First-principles data

## YRh$_2$P$_2$ [P4/nmm, no. 129]
DFT-PBEsol results
volume: 15.7 Å³/atom